First-principles data

With HSE06+D3, we obtain for monoclinic Si2H2Cl4 (P21/c, No. 14) (at 2 GPa) a d_max from Si to its first coordination shell of 1.468 angstrom and a volumetric change of -18.05 %.